Computed values

Calculations on LaHfBiO6 [P312] with PBEsol yield a static relative permittivity of 19.9. Calculations on MgCd2HgS4 [Pm] with r²SCAN yield a static relative permittivity of 10.1. With r²SCAN, we obtain for Ba2Al3GaO8 [P1] a static relative permittivity of 10.9. Calculations on K2NaIrH6 [Fm-3m] (-1.6% biaxial strain in the (110) plane) with PBEsol yield a static relative permittivity of 8.2. With PBEsol, we obtain for BaSr2CaSe4 [Cmmm] (+0.75% biaxial strain in the (010) plane) a static relative permittivity of 12.5. When LaLuO3 (Pnma) is measured, the static permittivity is 22 (perovskite, single crystal). Calculations on perovskite LaLuO3 with r²SCAN yield a static relative permittivity of 32.3. With PBEsol, we obtain for CsTiO6I [P312] (-3% biaxial strain in the (0001) plane) a static relative permittivity of 10.1. With PBEsol, we obtain for CaNbNO2 [P4mm] a static relative permittivity of 23.2. Calculations on Ca2GeO4 [Ama2] with r²SCAN yield a static relative permittivity of 14.5. With PBEsol, we obtain for LaAgMo2O8 [I-4] (at 15 GPa) a static relative permittivity of 17.0. When ZnTiO3 (R-3) is measured, the static permittivity is 21 (ceramic, at microwave frequency). Calculations on ilmenite-type ZnTiO3 [R-3] with r²SCAN yield a static relative permittivity of 24.4. Calculations on CaSnF6 [P312] with PBEsol yield a static relative permittivity of 5.6. Calculations on AgPbSeF [P4/nmm] (-1% biaxial strain in the (001) plane) with r²SCAN yield a static relative permittivity of 84.7. With r²SCAN, we obtain for AgAl3As2Te2 [P-4m2] (-0.8% biaxial strain in the (100) plane) (remark: doubtful) a static relative permittivity of 9.8. With PBEsol, we obtain for CaZrPbO5 [P-1] (+1.2% uniaxial strain along [100]) a static relative permittivity of 37.5. With r²SCAN, we obtain for CdBeZn2S4 [P3m1] (+6.75% shear strain between [1-100] and [0001]) a static relative permittivity of 8.7.